At the ωB97M-V//ωB97X-D3(BJ) level, the gas-phase dissociation SiF3(NMe2)⁺ → SiF2(NMe2)⁺ + F (remark: not checked against measurements) shows a dissociation energy at 0 K of 5.06 eV.
At the r2SCAN molecular dynamics level, one impact of a neutral 25 eV Ar atom on initially clean buckled-dimer Si(100)-p(2×2) with 13.5 F atoms added per nm² (incident along the normal, aimed at a point 0.1 Å from the middle of the widest gap between the top atoms, on a line that passes 1.44 Å from F 0.5 Å below the top and 0.89 Å from Si 3.5 Å below the top, slab at 0 K, depths below the host's highest atom, negative above it) (remark: one trajectory, not a mean) shows a gain in potential energy (at 672.5 fs) of 8.08 eV.
According to HSE06 on r2SCAN geometries, an O atom (bonded to 1 In, 1 Ga and 2 Zn; 2.82 Å from the defect) at interstitial H (charge -1; as a hydroxyl; nearest metals Ga at 2.4 Å, Ga at 2.5 Å, Zn at 2.5 Å, Zn at 2.7 Å and In at 2.9 Å) in InGaZnO4 in a low-density amorphous state at 5.53 g/cm³ (remark: such values missed their lab check; a learned potential made the glass; metals trap two of the electrons, and in HSE06 such forms are almost never as stable as charge +1; includes a lasting rearrangement of the glass) has a quadrupole coupling C_Q of ¹⁷O of -1.70 MHz.
According to r2SCAN+rVV10, single Pt atom on free-standing monolayer 1H-MoTe2 with one Te of the top layer substituted by O (relaxed adsorption geometry, approach from above) has a Bader charge of Pt of -0.58 e, a Hirshfeld moment of Pt of 0.00 μB, a net spin moment of 0 μB, a shortest Pt-Te distance of 2.50 Å and a shortest Pt-Mo distance of 2.67 Å.
At the CCSD(T)//ωB97X-D3(BJ) level, the gas-phase DEA reaction CHBrI + e⁻ → CHI⁻ + Br (remark: not checked against measurements) shows a thermochemical threshold energy at 0 K of 1.28 eV.
At the RPBE//rev-vdW-DF2 level, a chemisorbed H atom on cyclopentadienyl-modified Ru(0001) (1.9 ligands/nm²) (A = 1.59 nm²) (remark: the same calculation in rev-vdW-DF2 missed its lab check on clean surfaces) shows a formation energy (against H2(g)) of -0.43 eV.
According to CCSD(T)//PBE0-D3(BJ), the gas-phase reaction InH2(tBu) → InH2 + tBu (remark: not checked against measurements) has a bond dissociation enthalpy at 298 K of 224.8 kJ/mol.
According to DFT-r2SCAN, S on the Ru site at the coincidence interface between RuAl(110) and Ti-terminated TiN(111) (solute replacing the most compressed Ru atom, one per 1.64 nm², 13:21 surface-cell coincidence, 11.3° rotation, strain on TiN 1.7% and -1.2%) (remark: not checked against measurements; an idealized interface, with no sites tried inside the TiN) has a segregation energy from a substitutional site in bulk RuAl (negative if bound) of -0.36 eV.
At the PBEsol on r2SCAN geometries level, a Zn substitutional on Si (Zn_Si) in TaSi2 (P6222) (rich conditions defined by equilibrium with the elemental solids or by vacancy formation energies falling to zero, other intermetallic or compound phases disregarded) (remark: not checked against measurements) shows a solution energy (Ta-rich, Zn from bulk Zn) of -0.06 eV and a solution energy (Si-rich, Zn from bulk Zn) of 0.81 eV.
According to r2SCAN-D4//PBE0-D3(BJ), the gas-phase reaction Zr(SiMe3)(NMe2)3 → Zr(NMe2)3 + SiMe3 (remark: not checked against measurements) has a bond dissociation enthalpy at 298 K of 241.4 kJ/mol.
According to DFT-HSE06, an interstitial F atom (F_i) in baddeleyite-type HfO2 (total magnetic moment 2 μB for q = +1 and 1 μB for q = 0, metastable configuration at q = +1) (remark: the same atoms are lower as another defect; from an extrapolated curve; such values missed their lab check) has a relaxation energy (charge +1, from the geometry of charge 0) of 0.99 eV and a Huang Rhys factor (charge +1, from the geometry of charge 0) of 33.
According to r2SCAN with spin–orbit coupling + Boltzmann transport with a constant mean free path, Nb5Te4 (I4/m) (r2SCAN-relaxed structure) (remark: the same calculation in r2SCAN missed its lab check; the mean Hall coefficient's sign depends on the scattering that is assumed) has an ordinary weak-field Hall coefficient at 295 K (negative if electron-like) (field along a) of 0.551 ×10⁻¹⁰ m³/C, an ordinary weak-field Hall coefficient at 295 K (negative if electron-like) (field along c) of 0.312 ×10⁻¹⁰ m³/C and an ordinary weak-field Hall coefficient at 295 K (negative if electron-like) (averaged over directions) of 0.471 ×10⁻¹⁰ m³/C.